| formula | symmetry | case | functional | computed minimum direct energy gap [eV] | observed |
|---|---|---|---|---|---|
| tetragonal zirconia | - | at 8 GPa | GW (G0W0 from PBEsol) | 5.846 | ZrO2 (tetragonal, P42/nmc): smallest direct gap = 5.87 eV (film, nanostructure, 5 nm layers in Al2O3 nanolaminate, Al2O3 absorption subtracted, optical transmission and reflection) |
| Ba4Ti2PtO10 | Cmce | +3% uniaxial strain along [010] | hybrid DFT (HSE06) | 3.726 | - |
| TiSnS4 | - | two-dimensional structure, on the lattice of ZrSnS4 | DFT (PBE) | 0.669 | - |
| Al2PAs | P3m1 | -1% biaxial strain in the (0001) plane | HSE06@PBE | 2.926 | - |